DFT results

orthorhombic AlGaAsSb (space group Pmc21, no. 26) by PBEsol → Voigt–Reuss–Hill shear modulus 33.46 GPa, E_VRH 84.63 GPa, ν_VRH 0.265, empirically estimated Vickers hardness 5.053 GPa, longitudinal sound velocity v_l (polycrystalline) 4.703 km s⁻¹, polycrystalline transverse sound velocity 2.661 km s⁻¹
trigonal CaCsSbCl6 (space group P312, no. 149) by PBEsol → enthalpy of formation -1.73 eV atom⁻¹
monoclinic Pt5Rh2 (space group C2/m, no. 12), -1% [100] uniaxial strain by LDA (VWN) → density of states within about 0.2 eV of the Fermi energy 1.850 states/eV per atom
tetragonal LiAu2Sb (space group P4/mmm, no. 123) by WC (remark: doubtful: it includes the strain energy of another functional's geometry) → enthalpy of formation -0.26 eV atom⁻¹
CoTi2S4 (space group C2/m) by MACE-MPA-0 (machine-learned potential) → enthalpy of formation -1.15 eV atom⁻¹
trigonal HfCaN2O8 (space group P-3, no. 147) by MACE-MPA-0 (machine-learned potential) → mean atomic volume 11.3 Å³ per atom
Mn2FePdNi2 (space group P3m1) by PET-OMat-S (machine-learned potential) → bulk modulus B 125 GPa
monoclinic Sn2ZrS4Se2 (space group C2/m, no. 12) by PET-MAD-S 1.6+D3(BJ) (machine-learned potential) → bulk modulus B 36 GPa
Sr4AuZn3 (space group Pmm2) by SevenNet-0 (machine-learned potential) → enthalpy of formation -0.38 eV atom⁻¹
fcc Ar (space group Fm-3m) by optB86b-vdW → electron effective mass m* 0.57 mₑ [measured: electron mass = 0.45 m_e (solid, from Wannier series of CH3I impurity, impurity exciton spectra)]
Ag3LaGa2O6 (space group C2/m), +2% uniaxial strain along [100], other dimensions held by r2SCANh+SOC → theoretical band-gap energy 2.08 eV
trigonal Bi4InSe7 (space group P-3m1, no. 164) by GFN1-xTB (tight binding) → bulk modulus B 45 GPa